First-principles data

DFT (r2SCAN) run on BaNiAuSn2 (P4/nmm) finished: position of the reflectivity dip = 420 nm, reflectivity at the dip wavelength = 35 %
DFT (r2SCAN) run on AgPd4Se8 (F-43m) finished: position of the reflectivity dip = 450 nm, reflectivity at the dip wavelength = 49 %
DFT (r2SCAN) run on Sc₂ZrAl₆ (P6/mmm, #191) finished: position of the reflectivity dip = 570 nm, reflectivity at the dip wavelength = 47 %
DFT (r2SCAN) run on Ag₈Ga₂Sn (Imm2, #44) finished: position of the reflectivity dip = 560 nm, reflectivity at the dip wavelength = 55 %
DFT (r2SCAN) run on RbHg₂ (Imma, #74) finished: position of the reflectivity dip = 580 nm, reflectivity at the dip wavelength = 16 %
DFT (r2SCAN) run on Sr₃Pt₂Sn₄ (C2/m, #12) finished: position of the reflectivity dip = 580 nm, reflectivity at the dip wavelength = 43 %
DFT (r2SCAN) run on Ca₃Sc₂HfAs₆ (C2/m, #12) finished: position of the reflectivity dip = 400 nm, reflectivity at the dip wavelength = 25 %
DFT (r2SCAN) run on TiCo₆Si₆ (P6/mmm, #191) finished: position of the reflectivity dip = 490 nm, reflectivity at the dip wavelength = 40 %
r2SCAN+rVV10 run on SnGe2Te3 (Immm) finished: position of the reflectivity dip = 570 nm, reflectivity at the dip wavelength = 75 %
DFT (r2SCAN) run on ScTi2N3 (Immm) finished: position of the reflectivity dip = 500 nm, reflectivity at the dip wavelength = 10 %
DFT (r2SCAN) run on Ba2PtIn (Amm2) finished: position of the reflectivity dip = 440 nm, reflectivity at the dip wavelength = 38 %
DFT (r2SCAN) run on SrZr₃N₄ (P6₃/mmc, #194) finished: position of the reflectivity dip = 430 nm, reflectivity at the dip wavelength = 12 %
DFT (r2SCAN) run on NbPdSn (P6₃/mmc, #194) finished: position of the reflectivity dip = 570 nm, reflectivity at the dip wavelength = 43 %
DFT (r2SCAN) run on Ba₂AgGa (P4/mmm, #123) finished: position of the reflectivity dip = 540 nm, reflectivity at the dip wavelength = 40 %
DFT (r2SCAN) run on Ca₂PtGe₃ (Cm, #8) finished: position of the reflectivity dip = 660 nm, reflectivity at the dip wavelength = 49 %
DFT (r2SCAN) run on Ti₃PdC (I4/mcm, #140) finished: position of the reflectivity dip = 580 nm, reflectivity at the dip wavelength = 44 %
DFT (r2SCAN) run on CaScZn₁₇ (R3m, #160) finished: position of the reflectivity dip = 620 nm, reflectivity at the dip wavelength = 58 %
DFT (r2SCAN) run on Ti₄WC₄N (R3̄m, #166) finished: position of the reflectivity dip = 560 nm, reflectivity at the dip wavelength = 33 %
r2SCAN+rVV10 run on gold(I) sulfide (P4/nmm, #129) finished: position of the reflectivity dip = 510 nm, reflectivity at the dip wavelength = 31 %
DFT (r2SCAN) run on TiVCrMn (P4mm) finished: position of the reflectivity dip = 620 nm, reflectivity at the dip wavelength = 45 %
r2SCAN+rVV10 run on SrPtSb (P-6m2) finished: position of the reflectivity dip = 500 nm, reflectivity at the dip wavelength = 35 %
DFT (r2SCAN) run on Sc4Ru2CuIn (R-3m) finished: position of the reflectivity dip = 670 nm, reflectivity at the dip wavelength = 40 %
DFT (r2SCAN) run on WBe₁₂ (I4/mmm, #139) finished: position of the reflectivity dip = 500 nm, reflectivity at the dip wavelength = 36 %
DFT (r2SCAN) run on Y3Zn8In (R3m) finished: position of the reflectivity dip = 400 nm, reflectivity at the dip wavelength = 49 %